{"formula": "Bi2SrTe4", "case": "freestanding sheet", "xc": "HSE06@PBE", "calculated lowest direct band-gap energy E_dir [eV]": 1.994}